DFT results

crystal & space group & system & functional & remark & result \\
\hline
polar orthorhombic HfO₂ & No. 29 & V_Hf, spin-polarized, total moment 0 μB at charge state 0 and 1 μB at charge state -1 & HSE & the same atoms are lower as another defect; a lower electronic state was found; the carrier changes its orbital on the way; one vibration describes it poorly; from an extrapolated curve; such barriers missed their lab check, and real ones can be far lower & classical electron trapping barrier from configuration-coordinate potential energy curves, defect charge 0 before capture 0.00 eV \\
hexagonal GaN & - & Fᵢ, spin-polarized, total moment 0 μB at charge state +1 and 1 μB at charge state 0 & HISS & a lower electronic state was found; one charge is never the lowest (negative U); one vibration describes it poorly; such barriers missed their lab check, and real ones can be far lower & classical electron trapping barrier from configuration-coordinate potential energy curves, defect charge +1 before capture 0.29 eV; classical hole capture barrier at charge 0 from the configuration coordinate diagram 0.42 eV \\
β-Si3N4 & P63/m & Cr on Si's site, net spin 1 μB at charge +1 and 2 μB at charge 0 & HSE & such barriers missed their lab check, and real ones can be far lower & classical hole capture barrier at charge 0 from the configuration coordinate diagram 0.01 eV; ΔE_b for h⁺ capture (Marcus), initial charge state 0 0.01 eV \\
indium gallium zinc oxide (InGaZnO₄) & No. 10 & Li_Zn–V_O complex, ordered-cation model, O site with local environment In×3, Zn×1, mean 2.12 Å, N↑ − N↓ equivalent to 1 μB at q = 0 and 0 μB at q = -1 & r²SCAN & one charge is never the lowest (negative U); one charge would lose its carrier to a band; such barriers missed their lab check, and real ones can be far lower & classical electron trapping barrier from configuration-coordinate potential energy curves, defect charge 0 before capture 0.24 eV; Marcus barrier height for electron trapping at the defect with charge 0 0.24 eV; ΔE_b for h⁺ capture (Marcus), initial charge state -1 0.43 eV \\
c-Si & - & As_Si–C_Si complex, spin-polarized, total moment 1 μB at charge state 0 and 0 μB at charge state -1 & HISS & the pair isn't bound at some charges; such barriers missed their lab check, and real ones can be far lower & classical electron trapping barrier from configuration-coordinate potential energy curves, defect charge 0 before capture 0.01 eV; Marcus barrier height for electron trapping at the defect with charge 0 0.01 eV; ΔE_b for h⁺ capture (Marcus), initial charge state -1 1.56 eV \\
4H-SiC & No. 186 & V_C–V_C complex, at the h site of C and the k site of C, spin moment 0 μB in charge state +2 and 1 μB in charge state +1 & HISS & from an extrapolated curve; such barriers missed their lab check, and real ones can be far lower & classical electron trapping barrier from configuration-coordinate potential energy curves, defect charge +2 before capture 0.96 eV \\
α-quartz SiO2 & P3221 & Be on Si's site, net spin 0 μB at charge 0 and 1 μB at charge -1 & HSE & the spin is unsure; a lower electronic state was found; one vibration describes it poorly; from an extrapolated curve; such barriers missed their lab check, and real ones can be far lower & classical electron trapping barrier from configuration-coordinate potential energy curves, defect charge 0 before capture 0.03 eV \\
α-Al2O3 & R-3c & Fe on Al's site, net spin 4 μB at charge -1 and 3 μB at charge -2 & HISS & such barriers missed their lab check, and real ones can be far lower & classical electron trapping barrier from configuration-coordinate potential energy curves, defect charge -1 before capture 0.00 eV; Marcus barrier height for electron trapping at the defect with charge -1 0.00 eV \\
hafnium zirconium oxide (HfZrO₄) & No. 7 & W_Hf, spin-polarized, total moment 2 μB at charge state -2 and 1 μB at charge state -3 & HSE & one charge is never the lowest (negative U); such barriers missed their lab check, and real ones can be far lower & classical electron trapping barrier from configuration-coordinate potential energy curves, defect charge -2 before capture 0.17 eV \\
beta-Ga₂O₃ & - & V_O, O site in a shell of 4 Ga, mean radius 2.01 Å, charge states +2 and +1 with net moments of 0 μB and 1 μB respectively, the +1 state being metastable & r²SCAN & one charge is never the lowest (negative U); the host also self-traps holes; such barriers missed their lab check, and real ones can be far lower & classical hole capture barrier at charge +1 from the configuration coordinate diagram 0.77 eV \\